Calculated properties

crystal; space group; functional; result
MgGd3HO5; Cmc2_1; HSE06 hybrid DFT; "theoretical least direct gap 5.00 eV; theoretical band gap with spin-orbit coupling 4.98 eV"
GaBeAsTe; I2_12_12_1; r²SCAN+rVV10; theoretical least direct gap 1.74 eV
SnBeAg2O4; I-4; r²SCAN+rVV10; theoretical least direct gap 0.47 eV
K2Cu2Pt3S8; C2/m; HSE06 hybrid DFT; "theoretical least direct gap 1.71 eV; theoretical band gap with spin-orbit coupling 1.25 eV"
Ca2O(O2); P2/c; HSE06 hybrid DFT; theoretical least direct gap 5.40 eV
CaTl2Te2; R-3m; HSE06 hybrid DFT; "theoretical least direct gap 1.67 eV; theoretical band gap with spin-orbit coupling 0.83 eV"
ZrSn3O8; Pmn21; HSE06 hybrid DFT; theoretical least direct gap 3.15 eV
ZnBe2Se3; Imm2; HSE06 hybrid DFT; theoretical least direct gap 3.58 eV
LiSc2HfTiN5; P41; HSE06 hybrid DFT; "theoretical least direct gap 1.98 eV; density 6.06 g/cm³; energy above competing phases 29 meV/atom"
La2Zn2SbAsO2; P2/m; HSE06 hybrid DFT; "theoretical least direct gap 1.34 eV; density 6.36 g/cm³"
CdSiN2; Pna21; HSE06 hybrid DFT; "theoretical least direct gap 3.39 eV; theoretical band gap with spin-orbit coupling 2.85 eV"
VCuLi2S4; I-42m; HSE06 hybrid DFT; theoretical least direct gap 1.86 eV